DFT results

BaGeS2 (space group P21/c) | r2SCAN+rVV10 | incompressibility K 28.9 GPa
monoclinic Ho(OH)2Cl (space group P21/m) | r2SCAN+rVV10 | incompressibility K 53.5 GPa
monoclinic Bi14Mo5O36 (space group C2) | DFT-r2SCAN | incompressibility K 71.9 GPa
tetragonal Cd2OTe (space group I-42d) | DFT-r2SCAN | incompressibility K 66.3 GPa
monoclinic TmCuW2O8 (space group P2/c) | DFT-r2SCAN | incompressibility K 105 GPa
tetragonal NiIr2Zn5 (space group I4/mmm) | DFT-r2SCAN | incompressibility K 183 GPa
tetragonal ScRhBi2 (space group P4/nmm) | DFT-r2SCAN | incompressibility K 73.4 GPa
Sn5(PO4)6 (space group R-3) | DFT-r2SCAN | incompressibility K 66.1 GPa
Ba2AgGaS4 (space group P21/c) | r2SCAN+rVV10 | incompressibility K 48.2 GPa
tetragonal Ba2CuAuO4 (space group P4/mmm) | DFT-r2SCAN | incompressibility K 75.5 GPa
cubic Ca6TaO8 (space group Fm-3m) | DFT-r2SCAN | incompressibility K 109 GPa
monoclinic AgCu2O2(SO4)2 (space group C2/m) | DFT-r2SCAN | incompressibility K 32.1 GPa